DFT results

## CaZrAl4 (space group F-43m)
r2SCAN results
reflectance at a wavelength of 450 nm: 58 %
reflectance at a wavelength of 550 nm: 57 %
reflectance at a wavelength of 633 nm: 59 %
reflectance at a wavelength of 650 nm: 57 %

## PdBr$_3$ (space group #15)
r2SCAN+rVV10 results
effective hole mass m$_h$ parallel to [10−1]: 2.5 m0
m*$_h$,b: 3.5 m0
m$_h$* (24° from a*): 6.0 m0

## ScTa$_5$C$_6$ (space group #12)
r2SCAN results
unscreened plasma energy of the conduction electrons: 5.83 eV
lowest principal unscreened plasma frequency: 5.37 eV
position of the lowest plasmon resonance: 23.07 eV
plasmonic figure of merit −ε′/ε″ at 633 nm: 0.59
solar absorptance α$_s$ (opaque): 40 %
T$_{lum}$ (film thickness 10 nm): 54 %

## V$_6$Mo$_5$Mn (space group #71)
r2SCAN results
N(E$_F$): 0.64 per eV per atom

## Sc$_4$CSb$_2$N (space group #164)
r2SCAN results
volume per atom: 17.4 Å³ per atom

## Zr$_2$Ir$_2$Ga (space group #15)
r2SCAN results
reflectance at a wavelength of 450 nm: 50 %
reflectance at a wavelength of 550 nm: 50 %
reflectance at a wavelength of 633 nm: 53 %
reflectance at a wavelength of 650 nm: 54 %

## Sr$_2$MnNi$_3$As$_4$ (space group #115)
r2SCAN results
d ln μ/d ln V of the magnetic moment μ: 0.58
B: 88.0 GPa

## NbV$_5$Ga$_6$ (space group #10)
r2SCAN results
ħω_p: 3.53 eV
rms band velocity at the Fermi level: 3.74 ×10⁵ m/s
bulk resistivity × electron mean free path: 16.2 ×10⁻¹⁶ Ω m²
ω$_p$,min: 2.61 eV
plasma frequency along the direction where it is highest: 4.31 eV
product of bulk resistivity and mean free path (ρ$_{0λ}$) along the optimal axis: 11.0 ×10⁻¹⁶ Ω m²